ZrGaH3 in Cmcm by GGA-PBEsol (remark: doubtful: the cell's symmetry or starting geometry may have kept it from a lower structure) → DOS within ~0.2 eV of EF 0.227 states/eV per atom
rhombohedral lithium niobate (112̄0) surface in No. 161, slab thickness = 10.3 Å by HSE06@PBE → CBM depth below vacuum 3.08 eV [expt.: LiNbO3 (R3c): electron affinity = 1.5 eV]
Sn₂ReMoS₈ in No. 25, Sb_Sn (site 2 of 2), substituted fraction x = 1/4 by LDA → DOS within ~0.4 eV of EF 0.360 states/eV per atom
BaSrTi2O6 in R3m, neutral O vacancy (5-fold site), 30-atom cell, from the pure elements by AM05 (remark: doubtful: it includes the strain energy of another functional's geometry) → ΔEf 5.29 eV
CrF3 in R-3c, H substituting for F, 1 in 24 by vdW-DF2 → total spin moment ms of the cell 24 Bohr magnetons, max. atomic spin moment ms 2.769 Bohr magnetons
hafnium oxide (HfO₂), (100) slab, ≈10 Å thick, O → Se substitution at the outermost O sites by HSE06@PBE → E_vac − E_VBM 6.15 eV
Mo₂Ti₂CN (100) surface in No. 44, slab thickness = 8.4 Å by GGA-PBE → theoretical Eg 0.00 eV
NiCoGeSi (001) surface in No. 4, slab thickness = 13.6 Å by GGA-PBEsol → DOS within ~0.2 eV of EF 0.406 states/eV per atom
NbSi₂C₃ in No. 146 by GGA-PBE → cell parameter a 5.525 angstrom, lattice parameter c 15.97 angstrom
Nb6InSn in Pm-3, neutral Sn vacancy, 32-atom cell by GGA-PBE (remark: doubtful: the average over energy may be far from the value at the Fermi level itself, and can even change the other way) → DOS within ~0.4 eV of EF 1.316 states/eV per atom
TiGaO3 in R3c by GGA-PBEsol → crystallographic density Dx 5.403 g/cc, mean nearest-neighbour (NN) spacing 1.942 angstrom, cell parameter a 5.090 angstrom, lattice parameter c 13.61 angstrom, average distance between Ga and its 6 nearest neighbours 2.038 angstrom
HfTiO4 in P21212 by GGA-PBE → cell parameter a 4.732 angstrom, b-axis length 5.114 angstrom, lattice parameter c 5.677 angstrom
CuPt-ordered InGaP2 in R3m, (11-20) surface, 4.0 Å film by MACE-MPA-0 (machine-learned potential) → surface energy 0.51 J/m^2
Mo in Im-3m by GGA-PBE → DOS within ~0.2 eV of EF 0.628 states/eV per atom, mean Fermi speed 7.893 10⁵ m/s
ThCr2Si2-type Pd₂BaAs₂, K_Ba, substituted fraction x = 1/5 by GGA-PBE → DOS within ~0.4 eV of EF 0.533 states/eV per atom
Ni₂Fe₃ (110) surface in No. 12, slab thickness = 11.2 Å by GGA-PBE → net spin moment 1.80 μ_B/atom